RaBi2F8 (C2/m, no. 12) / r2SCAN shifted to the HSE06 gap / refractive index for 589 nm light polarised at an angle of 44° to the a-axis 1.76 / refractive index along the b axis at 589 nm 1.77 / refractive index n for 589 nm light polarised at 35° to the c axis 1.77
Ag2NCl3 (C2/m) / r2SCAN+rVV10 shifted to the HSE06 gap / refractive index for 589 nm light polarised at an angle of 35° to the a-axis 0.45 / refractive index n for 589 nm light polarised at 29° to the c axis 0.13 / refractive index along the b axis at 589 nm 1.83
GdReH9 (P6_3/mmc, no. 194) / r2SCAN shifted to the HSE06 gap / real part of the refractive index at 589 nm with the electric field perpendicular to c 2.49 / index of refraction for c-polarized light (589 nm) 0.56
RbIrO4 (C2/c) / r2SCAN shifted to the HSE06 gap / refractive index along the b axis at 589 nm 2.03 / index of refraction for c-polarized light (589 nm) 2.33 / index of refraction for 589 nm light polarized perpendicular to the bc-plane 2.53
Na3AgS2 (Ibam, no. 72) / r2SCAN shifted to the HSE06 gap / index of refraction along a at a wavelength of 589 nm 2.09 / refractive index along the b axis at 589 nm 2.08 / index of refraction for c-polarized light (589 nm) 2.03
Cs2KNiF6 (I4/mmm) / r2SCAN+U shifted to the HSE06 gap / real part of the refractive index at 589 nm with the electric field perpendicular to c 1.56 / index of refraction for c-polarized light (589 nm) 1.60
SrBiO2F (P2_1/m, no. 11) / r2SCAN shifted to the HSE06 gap / refractive index for 589 nm light polarised at an angle of 53° to the a-axis 1.87 / refractive index n for 589 nm light polarised at 25° to the c axis 1.98 / refractive index along the b axis at 589 nm 1.99
Sr4BiAsI2 (P2/m, no. 10) / r2SCAN+rVV10 shifted to the HSE06 gap / refractive index along the b axis at 589 nm 2.85 / refractive index at 589 nm normal to the ab plane 2.85 / index of refraction along a at a wavelength of 589 nm 3.09